{"compound": "wurtzite MgO", "space_group": "P63mc", "system": "+1.5% biaxial strain in the (0001) plane", "method": "DFT (PBE)", "energy relative to the unstrained cell [meV/atom]": 2.439, "mean in-plane stress, positive in tension [GPa]": 1.871}
{"compound": "wurtzite CdSe", "space_group": "No. 186", "system": "sheared by +0.75% between the [11-20] and [1-100] axes", "method": "bond-order (force field)", "energy relative to the unstrained cell [meV/atom]": 0.111, "shear stress [GPa]": 0.136}
{"compound": "InBP2", "space_group": "No. 160", "system": "(0001) biaxial strain, ε = -3.6%", "method": "PET-OMAD-S (machine-learned potential)", "energy relative to the unstrained cell [meV/atom]": 19.95, "mean in-plane stress, positive in tension [GPa]": -4.693}
{"compound": "Pb2HfNbO6", "space_group": "No. 123", "system": "[001] axis strained uniaxially by +1%", "method": "MACE-MPA-0 (machine-learned potential)", "energy relative to the unstrained cell [meV/atom]": 0.949, "uniaxial stress, positive in tension [GPa]": 2.131}
{"compound": "CaF2", "space_group": "Fm-3m", "system": "-3% biaxial strain in the (001) plane", "method": "DFT (PBEsol)", "energy relative to the unstrained cell [meV/atom]": 16.04, "mean in-plane stress, positive in tension [GPa]": -6.111}
{"compound": "Al3As2Sb", "space_group": "No. 44", "system": "[010] axis strained uniaxially by -1%", "method": "DFT (PBEsol)", "energy relative to the unstrained cell [meV/atom]": 0.766, "uniaxial stress, positive in tension [GPa]": -0.962}
{"compound": "CrMoN2", "space_group": "No. 164", "system": "(10-10) biaxial strain, ε = -3%", "method": "SevenNet-l3i5 (machine-learned potential)", "energy relative to the unstrained cell [meV/atom]": 26.67, "mean in-plane stress, positive in tension [GPa]": -14.54}
{"compound": "In2GaAl3N6", "space_group": "Cm", "system": "-1.2% biaxial strain in the (001) plane", "method": "MACE-MPA-0 (machine-learned potential)", "energy relative to the unstrained cell [meV/atom]": 3.269, "mean in-plane stress, positive in tension [GPa]": -3.599}
{"compound": "Sr2TiRuO6", "space_group": "No. 87", "system": "(001) biaxial strain, ε = -1.6%", "method": "DFT (PBEsol)", "energy relative to the unstrained cell [meV/atom]": 7.196, "mean in-plane stress, positive in tension [GPa]": -5.755}
{"compound": "Nb2AlC MAX phase", "space_group": "No. 194", "system": "(11-20) biaxial strain, ε = +0.8%", "method": "PET-OMAD-S (machine-learned potential)", "energy relative to the unstrained cell [meV/atom]": 1.878, "mean in-plane stress, positive in tension [GPa]": 2.609}
{"compound": "Ga2AlAs3", "space_group": "No. 44", "system": "(001) biaxial strain, ε = -1.5%", "method": "PET-OMAD-S (machine-learned potential)", "energy relative to the unstrained cell [meV/atom]": 3.204, "mean in-plane stress, positive in tension [GPa]": -1.528}
{"compound": "NiAs-type PtSb", "system": "(0001) biaxial strain, ε = -1%", "method": "PET-OMAD-S (machine-learned potential)", "energy relative to the unstrained cell [meV/atom]": 2.264, "mean in-plane stress, positive in tension [GPa]": -1.732}
{"compound": "Si2GeN4", "space_group": "No. 1", "system": "uniaxial ε_[010] = +1%, ε⊥ = 0", "method": "PET-OMat-S (machine-learned potential)", "energy relative to the unstrained cell [meV/atom]": 1.171, "uniaxial stress, positive in tension [GPa]": 3.365}
{"compound": "ordered Ge0.4Si0.6", "space_group": "No. 8", "system": "(010) biaxial strain, ε = -1%", "method": "DFT (PBEsol)", "energy relative to the unstrained cell [meV/atom]": 2.566, "mean in-plane stress, positive in tension [GPa]": -1.924}
{"compound": "HfTi7Si8", "space_group": "Pm", "system": "-4.5% biaxial strain in the (001) plane, other dimensions held", "method": "PET-OMat-S (machine-learned potential)", "energy relative to the unstrained cell [meV/atom]": 76.09, "mean in-plane stress, positive in tension [GPa]": -19.68}
{"compound": "18H-SiC", "space_group": "P3m1", "system": "+1% biaxial strain in the (11-20) plane", "method": "Tersoff (force field)", "energy relative to the unstrained cell [meV/atom]": 3.550, "mean in-plane stress, positive in tension [GPa]": 5.537}
{"compound": "Li2Zn3Te4", "space_group": "No. 215", "system": "(111)-plane biaxial strain: +1.6%, cell clamped out of plane", "method": "PET-MAD-S 1.6 (machine-learned potential)", "energy relative to the unstrained cell [meV/atom]": 3.416, "mean in-plane stress, positive in tension [GPa]": 1.236}
{"compound": "ordered W0.5Mo0.5N", "space_group": "No. 156", "system": "[0001] axis strained uniaxially by +1.5%", "method": "MACE-MPA-0 (machine-learned potential)", "energy relative to the unstrained cell [meV/atom]": 2.203, "uniaxial stress, positive in tension [GPa]": 3.959}
{"compound": "WGeO4", "space_group": "No. 52", "system": "(010) biaxial strain, ε = +0.5%", "method": "DFT (r2SCAN)", "energy relative to the unstrained cell [meV/atom]": 0.252, "mean in-plane stress, positive in tension [GPa]": 0.924}
{"compound": "Ge2As2Te5", "space_group": "No. 164", "system": "(0001) biaxial strain, ε = -2%", "method": "rev-vdW-DF2", "energy relative to the unstrained cell [meV/atom]": 6.242, "mean in-plane stress, positive in tension [GPa]": -1.866}
{"compound": "PbSi5C6", "space_group": "P3m1", "system": "-3.6% biaxial strain in the (0001) plane, other dimensions held", "method": "PET-OMat-S (machine-learned potential)", "energy relative to the unstrained cell [meV/atom]": 46.84, "mean in-plane stress, positive in tension [GPa]": -19.57}
{"compound": "ordered Hf0.5Zr0.5N", "space_group": "No. 187", "system": "[0001] axis strained uniaxially by -3%", "method": "PET-MAD-S 1.6 (machine-learned potential)", "energy relative to the unstrained cell [meV/atom]": 15.75, "uniaxial stress, positive in tension [GPa]": -14.40}
{"compound": "ordered Cd0.5Hg0.5I2", "space_group": "No. 115", "system": "(001) biaxial strain, ε = -1.5%", "method": "PBE+D3", "energy relative to the unstrained cell [meV/atom]": 1.369, "mean in-plane stress, positive in tension [GPa]": -0.351}
{"compound": "LaYO3", "space_group": "P3m1", "system": "+4.5% biaxial strain in the (10-10) plane, other dimensions held", "method": "DFT (PBE)", "energy relative to the unstrained cell [meV/atom]": 41.32, "mean in-plane stress, positive in tension [GPa]": 8.846}